Simulation summary

## Li2BaHfO4 (I-42m), on the lattice of Li2BaTiO4
HSE06 results
computed E_g^dir: 5.762 eV

## AsB3PSb (Cm, no. 8)
DD-RSH-CAM results
computed E_g^dir: 1.625 eV